Computed values

In-Ga-Zn oxide (amorphous, 1:4:1 metal atomic ratio), Ga atom (with a share of the trapped electrons; neighbours O at 1.96, 1.96 and 1.96 Å; nearest metal In at 2.67 Å; 1.53 Å from the defect) at an O vacancy with one H 2.0 Å away (charge -1; as H on metal; the missing O was bonded to 1 In and 2 Ga; the metals nearest to the vacant site are Ga at 1.5 Å, In at 1.6 Å, Ga at 2.3 Å, Ga at 3.3 Å and Zn at 3.6 Å)
functional: HSE06 on r2SCAN geometries
remark: such values missed their lab check; a learned potential made the glass; metals trap two of the electrons, and in HSE06 such forms are almost never as stable as charge +1
⁷¹Ga quadrupole coupling constant (C_Q): -17.5 MHz
EFG asymmetry parameter η: 0.32

monoclinic BiSbTe3 (P2/m), O_Te defect, an ordered alloy, on the 2n site with 1 Sb + 2 Bi neighbours at a mean 3.04 Å, in the growth that favours it most, with chemical potentials relative to the elements of -2.2 eV for O and 0 eV for Te
functional: r2SCAN+rVV10 with HSE06 band edges
remark: an unsure finite-size correction; a lower state may be missing; not checked against measurements
formation energy E_f of the defect with charge 0 for a Fermi level at the top of the valence band: 1.50 eV
formation energy (E_F = E_g/2): 1.50 eV

CH2CCH2 adsorbed on HfN(100) exposing both Hf and N atoms
functional: rev-vdW-DF2
remark: this method missed its lab check
adsorption energy E_ads (negative = bound): -1.99 eV
reaction energy of formation from gaseous CH4 and gaseous H2: 2.72 eV

initially bare α-MoO3(010), after replacing 0.8 O per nm² by S, 1.29 nm² cell
functional: RPBE//r2SCAN+rVV10
remark: the slab may be too thin
shift of the vacuum level from the unmodified surface, relative to the potential deep in the slab: -0.18 eV

alpha-Al2O3 (R-3c), (N_O–Zr_Al) defect complex, charge -1, spin 1/2, about C1 symmetry, nucleus: O with 3 Al at 1.79 to 1.99 Å and 1 Zr at 2.09 Å, 2.09 Å from the atom with the most spin
functional: DD-PBE0 on HSE06 geometries
¹⁷O isotropic hyperfine coupling constant: 0.32 MHz
uniaxial hyperfine constant b of the oxygen-17 nucleus (A∥ = a + 2b): -5.24 MHz
¹⁷O quadrupolar coupling constant C_Q: -2.51 MHz
net unpaired spin inside the atomic Voronoi polyhedron: 0.064 electrons

hydroxylated monoclinic HfO2(-111), with 2.3 terminal OH and 2.3 bridging OH per nm², reaction O-H* + VCl4 → O-VCl3* + HCl (first ligand exchange), 1.31 nm² cell
functional: RPBE//r2SCAN+rVV10
remark: not checked against measurements; other bonds change too
reaction energy with both reactants and products at infinite separation: 0.17 eV
energy change from separated reactants to products still adsorbed on the surface: 0.23 eV
desorption energy of the gaseous product: -0.06 eV

Ir in place of one Zr atom 4.6 Å below the Si-terminated ZrSi2(021) surface, axes c < a < b
functional: rev-vdW-DF2
z(Ir) − z(top atoms of clean surface): -4.69 Å
Ir displacement from the ideal lattice site: 0.61 Å
r(Ir–nearest Si): 2.42 Å
Bader effective charge of Ir: -1.29 e
max. host atom displacement: 0.22 Å

amorphous In-Zn oxide (In:Zn = 1:1), O atom (bonded to 3 In and 1 Zn; 3.49 Å from the defect) at an O vacancy with one H 4.6 Å away (charge -1; as H on metal; the missing O was bonded to 3 In and 1 Zn; the metals nearest to the vacant site are In at 1.7 Å, In at 2.3 Å, In at 2.5 Å, In at 2.5 Å and Zn at 3.5 Å)
functional: LAK on r2SCAN geometries
remark: such values missed their lab check; a learned potential made the glass; it may ionize in a larger cell; metals trap two of the electrons, and in HSE06 such forms are almost never as stable as charge +1
¹⁷O QCC (C_Q): -2.36 MHz

HCHO adsorbed on Ru(0001) precovered with 1.3 cod per nm², 1.59 nm² cell, cod: 1,5-cyclooctadiene
functional: optB88-vdW//rev-vdW-DF2
remark: the same calculation in rev-vdW-DF2 missed its lab check on clean surfaces
adsorption energy E_ads (negative = bound): -1.44 eV

corundum-type Ga2O3, Ir_Ga defect, with the pure elements as reservoirs
functional: rev-vdW-DF2 with HSE06 band edges
remark: not checked against measurements
formation energy (E_F = E_g/2): 3.85 eV
defect charge state q (E_F at midgap): 1 e

CHOH/HfSi(210) (Si termination, lattice parameters b < c < a)
functional: rev-vdW-DF2
remark: this method missed its lab check
ΔE_f (vs. CH4(g), H2O(g), H2(g)): 1.14 eV

tetragonal P42/nmc ZrO2 co-doped with La on 6.25% of cation sites and Cl on 3.12% of anion sites, stress-free, one quasi-random Zr30La2O62Cl2 cell
functional: DFT-LDA
remark: the same calculation in r2SCAN+rVV10 missed its lab check; the tetragonal cell is distorted, and is tetragonal only on average
mean strain-clamped static permittivity, electronic plus ionic: 31.7
minimum principal value of the static relative permittivity tensor at fixed strain: 24.6
middle principal static relative permittivity at fixed strain: 30.4
maximum principal static dielectric constant, strain-clamped: 40.1

amorphous Ta2O5 bearing 4.7 OH groups per square nanometer, O atom (bonded to C, and to Ta of the surface) of intact adsorbed acetic acid, coverage 0.79 per nm²
functional: r2SCAN+rVV10
remark: one small patch, and a learned potential made the glass; the surface is metastable, as it has a lower form; at best metastable, as a reacted form is lower
r(O-C): 1.24 Å
r(O_ads–Ta_surf): 2.27 Å
vertical distance above the highest heavy atom of the adsorbate-free surface: -1.8 Å

stibnite Sb2S3 (Pnma), Si_Sb defect, on the 4c site with 5 S neighbours at a mean 2.70 Å
functional: hybrid DFT (HSE06)
remark: not checked against measurements
(-1/+1) level relative to the valence band maximum: 1.44 eV
(-1/+1) level's depth below the conduction band minimum: 0.40 eV

rhombohedral TiBaO3 (R3m), Cd_Ba defect
functional: r2SCAN with HSE06 band edges
remark: a further charge may be stable
lowest stable charge state: 0.00 e

GaAs, (Be_Ga–S_As) defect complex, charge 0, C3v symmetry, local vibrational mode: the 2nd highest of 2
functional: PBEsol at r2SCAN's lattice
harmonic vibrational frequency (64-site supercell, single k-point): 392 1/cm

GaP, diffusion of interstitial He, path: the lowest for long-range travel, charge 0
functional: hybrid DFT (HSE06)
remark: not checked against measurements
migration energy barrier: 0.74 eV
pressure derivative of the migration barrier, dE_m/dP: 2.4 Å³
∂E_m/∂ε_biax in the (001) plane, tensile strain positive: -15 meV/%
min. dE_m/dε over orientations (uniaxial stress ∥ [110], tensile ε > 0): -26 meV/%
maximum strain derivative of the migration barrier over orientations, uniaxial stress along [110] (tensile strain positive): 12 meV/%

β-Si3N4 (P6_3/m), Ir_i defect, charge +2, spin 1/2, about Ci symmetry, nucleus: Ir with 6 N at 2.26 to 2.54 Å, part of the defect and with the most spin
functional: DD-PBE0 on HSE06 geometries
remark: transition-metal guests' couplings missed their lab check; the orbital term is left out, and may be large; the isotropic part lacks core polarization
anisotropic ¹⁹³Ir hyperfine constant b (A∥ = a + 2b): 16.2 MHz

interstitially incorporated Ta in amorphous Ir45Ta55, relaxed from the largest voids, mean over sites
functional: PBEsol on r2SCAN geometries
remark: not checked against measurements; a learned potential made the glass
insertion energy relative to bulk Ta: 0.35 eV

SiH3(NiPr2) on a GaN(0001) slab with NH2 on three out of four top Ga atoms and NH3 on the others, coverage 0.95 per nm², intact
functional: r2SCAN+rVV10
remark: the slab has an unscreened polarization field
Q_Bader(adsorbate), net: -0.02 e
ΔE_vac on adsorption: 0.43 eV

an isolated pair of neutral Tc and Re atoms, lowest electronic state found, spin-unrestricted
functional: scalar-relativistic r2SCAN
S² expectation value at an internuclear distance of 0.8 Å: 2.53
S² expectation value at an internuclear distance of 0.9 Å: 2.22
S² expectation value at an internuclear distance of 1 Å: 2.16
S² expectation value at an internuclear distance of 1.1 Å: 2.14
S² expectation value at an internuclear distance of 1.2 Å: 2.01
S² expectation value at an internuclear distance of 1.3 Å: 2.01

amorphous InGaZnO4 of low density (5.24 g/cm³), O atom (bonded to 1 In and 2 Ga; to 1 In, 2 Ga and 1 Zn without the defect; 3.29 Å from the defect) at an O vacancy with one H 2.3 Å away (charge +1; as H on metal; the missing O was bonded to 1 In, 1 Ga and 1 Zn; the metals nearest to the vacant site are In at 2.1 Å, Zn at 2.4 Å, Ga at 3.3 Å, In at 3.5 Å and Zn at 3.7 Å)
functional: LAK on r2SCAN geometries
remark: such values missed their lab check; a learned potential made the glass; includes a lasting rearrangement of the glass
¹⁷O QCC (C_Q): 3.78 MHz

amorphous In-Ga-Zn oxide (In:Ga:Zn = 1:2:1), O atom (neighbours Ga at 1.84 Å (which has 4 O), Zn at 1.91 Å (4 O), In at 2.15 Å (5 O)), defect-free, quenched sample 6
functional: DFT (r2SCAN)
remark: not checked against measurements; a learned potential made the glass
initial-state O 1s core-level binding energy shift relative to the O average in the defect-free film: 0.06 eV

the aqueous oxidation of the Si-Sb bond of SiH2(OH)-SbH2 (a cluster model of antimony-doped silicon) by H2O2 with HCl, 3 further explicit waters, etchant at 1 mol/L, its parts already together, multistep oxidation
functional: LC-ωPBE-D3(BJ)/SMD//B3LYP-D4
remark: this method missed its lab check; the change with temperature is unreliable
log10 of the per-bond transition state theory rate in s⁻¹ at 80 °C with 1 M preformed etchant complex: -5.3